{"compound": "interstitial O at the coincidence interface of C54 TiSi2(001) with N-terminated wurtzite AlN(000-1)", "system": "most stable interstitial site, one solute atom per 0.79 nm², matched at 4:9 surface cells, rotated by 0.1°, AlN strained by 2.5% and 1.9%, with a the shortest axis and c the longest", "method": "r²SCAN", "remark": "not checked against measurements; an idealized interface, with no sites tried inside the AlN", "segregation energy from an interstitial site in bulk TiSi2 (negative if bound) [eV]": -2.87}
{"compound": "HCl* on Si-terminated IrSi(011) (b < a < c) at a preadsorbed F coverage of 12.7 nm⁻²", "system": "simulation cell of 1.57 nm² in the surface plane", "method": "rev-vdW-DF2", "remark": "the surface itself rearranges; the layer rearranges into a lower form than its reference; the layer has a lower arrangement that the search missed; the search may have missed a lower arrangement of the layer; may include a further rebuilding of the surface; the layer is metastable", "Cl-H bond length within the adsorbate [Å]": 1.29}
{"compound": "initially bare Rh(100), after adsorbing 10.5 Br per nm²", "system": "1.15 nm² cell", "method": "r²SCAN+rVV10", "remark": "a rebuilt layer, which a real surface needn't reach; its electronic state is in doubt; r2SCAN+rVV10's magnetism here may be an artefact", "mean Bader charge before the modification (lifted surface Rh bonded to 5 Br of the added atoms) [e]": -0.04, "mean Bader charge after the modification (lifted surface Rh bonded to 5 Br of the added atoms) [e]": 0.70}
{"compound": "otherwise H-covered 3C-SiC(001)-2×1", "system": "reaction C2H2(g) → C2H2* (addition to dangling bonds; one C atom bonds to the bare site) at a bare Si atom, H bonded to a neighbouring Si, A = 1.52 nm² per cell", "method": "transition-state theory on RPBE//r²SCAN+rVV10", "remark": "r2SCAN+rVV10 missed its lab check on barriers", "log10 of the rate of crossing the barrier in s⁻¹ (from the gas at 1 Torr, per free site, 1100 °C)": 2.7, "log10 of the rate of crossing the barrier in s⁻¹ (from the gas at 1 Torr, per free site, 1350 °C)": 3.0, "log10 of the rate of crossing the barrier in s⁻¹ (from the gas at 1 Torr, per free site, 1600 °C)": 3.2}
{"compound": "V_Si near the interface of SiO2 on the 4H polytype of SiC, (11-20) face", "system": "0.7 Å from interface 1 inside the 4H-SiC, coordinated by 3 C and 1 O", "method": "HSE", "remark": "one site in one model; one charge is only metastable; the defect moves or rebonds away from this site; includes a wider rearrangement of the stack; its rebonding leaves an atom further out short of a bond; this method missed its lab check", "transition level above valence band of 4H-SiC (-1/-2) [eV]": 3.32, "transition level below conduction band of 4H-SiC (-1/-2) [eV]": -0.19, "transition level above valence band of amorphous SiO2 (-1/-2) [eV]": 5.73, "transition level below conduction band of amorphous SiO2 (-1/-2) [eV]": 1.75, "transition level above valence band of 4H-SiC (-1/-3) [eV]": 3.18, "transition level below conduction band of 4H-SiC (-1/-3) [eV]": -0.05}
{"compound": "CuAu-I ordered In0.5Ga0.5As", "space_group": "P-4m2", "system": "silicon–beryllium defect pair (Si_In–Be_Ga), In and Ga in alternate (001) planes (the real alloy is mostly random), charge 0, C1 symmetry, local vibrational mode: the 2nd highest of 6", "method": "HSE06 at r²SCAN's lattice", "harmonic wavenumber (64-site cell, one k-point) [cm-1]": 430}
{"compound": "one Se atom on free-standing graphene with a divacancy whose 4 rim atoms each carry one H", "system": "atom at the site where it lands", "method": "r²SCAN+rVV10", "harmonic wavenumber of the guest with the sheet held still (highest mode) [cm-1]": 226, "harmonic wavenumber of the guest with the sheet held still (2nd highest mode) [cm-1]": 113, "harmonic wavenumber of the guest with the sheet held still (3rd highest mode) [cm-1]": 106}
{"compound": "the aqueous cleavage of the Hf-O bond of Hf(OH)3-OAl(OH)2(H2O) (a cluster model of doped or mixed HfO2) by HF with H3O⁺", "system": "3 further explicit waters, etchant at 1 mol/L, its parts already together, a path on which the metal first binds the new group", "method": "ωB97M-V/SMD//B3LYP-D4", "remark": "this method missed its lab check; includes the metal's uptake of water; the metal may hold too few waters; forms with a further bridge, which can be much lower, were left out", "electronic energy of the reactant complex relative to the separated reactants [kJ/mol]": -212.1, "electronic energy of the first transition state relative to the separated reactants (Hf-F forms) [kJ/mol]": -182.9}
{"compound": "ordered Hf0.5Zr0.5O2", "space_group": "Pc", "system": "tungsten–lanthanum defect pair (W_Hf–La_Zr), polar orthorhombic phase, Hf and Zr in alternate (001) planes, charge 0, spin 1/2, about C1 symmetry, nucleus: W with 7 O at 1.85 to 2.28 Å, part of the defect and with the most spin", "method": "HSE", "remark": "transition-metal guests' couplings missed their lab check; the orbital term is left out, and may be large; the isotropic part lacks core polarization; in a test radical the isotropic part was over 25% off the all-electron value", "axial ¹⁸³W hyperfine coupling b (A∥ = a + 2b) [MHz]": -35.5}
{"compound": "alpha-Al2O3", "system": "sodium on the aluminum site, charge 0, spin 1, about C1 symmetry, nucleus: O with 4 Al at 1.87 to 2.03 Å, 2.18 Å from the atom with the most spin", "method": "HSE", "net p spin on the atom (in its PAW sphere) [electrons]": 0.240}
{"compound": "amorphous In-Ga-Zn-O (In:Ga:Zn = 1:3:2)", "system": "O atom (bonded to 1 In, 1 Ga and 2 Zn; 3.84 Å from the defect) at interstitial H (charge -1; as H on metal; nearest metals Zn at 1.8 Å, In at 2.0 Å, Zn at 2.6 Å, Ga at 2.8 Å and Ga at 2.9 Å)", "method": "r²SCAN", "remark": "such values missed their lab check; a learned potential made the glass; usually not the lowest form at this charge", "quadrupole coupling C_Q of ¹⁷O [MHz]": 3.58, "field-gradient asymmetry η": 0.75}
{"compound": "O adatom on Al/Ru-terminated RuAl(110)", "method": "r²SCAN+rVV10//rev-vdW-DF2", "remark": "the same calculation in rev-vdW-DF2 missed its lab check; the slab's lower magnetic state isn't used", "formation energy (against H2O(g) and H2(g)) [eV]": -0.86}
{"compound": "the gas-phase dissociative electron attachment e⁻ + SbCl3(PMe3) → SbCl2(PMe3) + Cl⁻", "method": "PBE0-D3(BJ)//ωB97X-D3(BJ)", "remark": "not checked against measurements", "thermochemical threshold energy at 0 K [eV]": -0.18}
{"compound": "the transition state of the gas-phase protolysis MoO2(acac)2 + CH3OH → MoO2(CH3O)(acac) + Hacac", "system": "singlet path; Hacac: acetylacetone (enol), acac: acetylacetonate", "method": "ωB97X-D3(BJ)", "Mo-O distance (breaking bond) [Å]": 2.15, "Mo-O Mayer bond order (breaking bond)": 0.38, "H-O distance (breaking bond) [Å]": 1.18, "H-O Mayer bond order (breaking bond)": 0.52, "Mo-O distance (forming bond) [Å]": 2.02, "Mo-O Mayer bond order (forming bond)": 0.59}
{"compound": "Ga-site vacancy close to the HfO2/GaN(0001) interface", "system": "3.5-Å depth in GaN relative to interface 1, (0001) (Ga-polar) GaN face adjoining HfO2, bonded to 4 N atoms", "method": "HSE", "remark": "one site in one model; this method missed its lab check", "vertical level above valence band of GaN (charge -2 to -3) [eV]": 2.71, "relaxation energy after the vertical transition (charge -2 to -3) [eV]": 0.71, "vertical level above valence band of GaN (charge -3 to -2) [eV]": 1.41, "relaxation energy after the vertical transition (charge -3 to -2) [eV]": 0.59, "mass-weighted displacement ΔQ between the charge states (-2/-3) [amu^½ Å]": 2.0}
{"compound": "baddeleyite-type HfO2", "system": "zirconium–tantalum defect pair (Zr_Hf–Ta_Hf), Q = -1, S = 1, ~C1", "method": "DD-PBE0 on HSE06 geometries", "net spin on all the Hf atoms [electrons]": 0.17, "net spin on all the O atoms [electrons]": 0.55, "net spin on all the Ta atoms [electrons]": 1.22, "net spin on all the Zr atoms [electrons]": 0.07}
{"compound": "Ga1 N1", "system": "lithium–aluminum defect pair (Li_Ga–Al_Ga), charge 0, spin 1, about C1 symmetry, nucleus: Ga with 4 N at 1.92 to 1.94 Å, 1.94 Å from the atom with the most spin", "method": "DD-PBE0 on HSE06 geometries", "quadrupole coupling eQVzz/h of ⁶⁹Ga [MHz]": 12.5, "net spin on the atom (in its Voronoi cell) [electrons]": -0.005}
{"compound": "vacant Al site near the boundary between Al2O3 and Al0.25Ga0.75N(0001)", "system": "6.0-Å depth in Al0.25Ga0.75N relative to interface 1, (0001) (Ga-polar) Al0.25Ga0.75N face adjoining Al2O3, bonded to 4 N atoms", "method": "r²SCAN", "remark": "one site in one model; the defect moves or rebonds away from this site; the same calculation in HSE06 missed its lab check", "effective correlation energy U (charge +3) [eV]": 0.89}
{"compound": "slab model of the orthorhombic Pca21 ZrO2 (001) surface (free-standing, 6 cation layers)", "system": "1×2 slab, polar direction c, coverage of 2 OH⁻ (positive face) and 2 H⁺ (negative face) per 53 Å² cell, 1 substitutional Ce per cell on the Zr sublattice in the negative face's first cation plane", "method": "r²SCAN+rVV10", "remark": "not checked against measurements; sensitive to the arrangement of H; the k-mesh can miss a band edge", "ionisation energy (polarization's positive face) [eV]": 6.70, "ionisation energy (polarization's negative face) [eV]": 6.35, "electron affinity (polarization's positive face) [eV]": 4.65, "electron affinity (polarization's negative face) [eV]": 4.31, "calculated band gap (counting any surface states) [eV]": 2.05}
{"compound": "Si(100)-(2×1):H with one H bonded to each Si of every dimer", "system": "band of the skeletal bend at Si bonded to C, two O and Si (the 2nd highest in wavenumber of 3 such; one mode per cell) at the reacting site after the step Si-H* + SiPh(OMe)3 → Si-SiPh(OMe)2* + MeOH, lateral cell size 1.2 nm²", "method": "GGA-PBEsol", "remark": "not checked against measurements; the product may have lower forms", "infrared intensity (per cell, field normal to the surface) [km/mol]": 3.1}
{"compound": "CH3OH* → CH3* + OH* on Mo(321) precovered with 6.3 I atoms/nm²", "system": "simulation cell of 1.11 nm² in the surface plane", "method": "rev-vdW-DF2", "remark": "this method missed its lab check on clean surfaces' barriers; a structure isn't fully relaxed; the program warned about an electronic state", "activation barrier from the adsorbed reactant [eV]": 1.26, "reverse activation barrier from the separately adsorbed products [eV]": 2.59, "energy of the transition state relative to the gas-phase reactant [eV]": 0.56, "energy of the transition state less that on the clean surface, both relative to the gas [eV]": 0.81}
{"compound": "hydrogenated amorphous silicon carbonitride (SiCN:H) with 21% H (modelled as Si46N32C26H28)", "system": "reaction Si-H + H2 → Si-H + H2 of one molecule with one Si-H bond, at one 1.49 Å bond picked as typical, with the attacked Si bonded to 1 H, 2 N and 1 C, and the leaving H to 1 Si", "method": "r²SCAN+rVV10", "remark": "this method missed its lab check on reaction energies; the glass is a bond-switching model; this glass's gap and easiest reactions may be those of defects; an exchange, so it measures only a rearrangement of the glass", "reaction energy (from the free gas and the empty glass, with the by-product removed to the gas, negative if favourable) [eV]": 0.00}
{"compound": "amorphous Al2SiO5 network", "system": "reaction Al-O + NH3 → Al-NH2 + H-O of one molecule with one Al-O bond, TS for attack on Al with 4 O ligands, at one bond of length 1.7 Å selected for a low transition state, leaving O attached to 2 Al at 126° relative to the bond", "method": "r²SCAN+rVV10", "remark": "a learned potential made the glass; other bonds change too; the attacked bond doesn't fully break", "Bader charge of the attacked Al [e]": 2.50, "Bader charge of the leaving O [e]": -1.55, "Bader charge of the molecule's N [e]": -1.58, "Bader charge of the transferred H [e]": 0.60}
{"compound": "reactant complex of the gas-phase ligand exchange RhCl3 + Al(N(CH3)2)3 → Rh(N(CH3)2)Cl2 + Al(N(CH3)2)2Cl", "system": "total electron spin 0", "method": "ωB97M-V//ωB97X-D3(BJ)", "remark": "not checked against measurements; a ground state's spin is unsure", "enthalpy at 298 K relative to the separated reactants [kJ/mol]": -142.0}